Simulation summary

Ag2 As1 Cl1 Tl2 (100) [Pmn2₁, orthorhombic], 4.6 Å slab; PBEsol (remark: doubtful: it includes the strain energy of another functional's geometry); surface energy σ: 0.3 J/m^2
NbW2Mo2 [Fmmm], (010) surface, 4.5 Å film; PBE (remark: doubtful: it includes the strain energy of another functional's geometry); surface energy σ: 2.8 J/m^2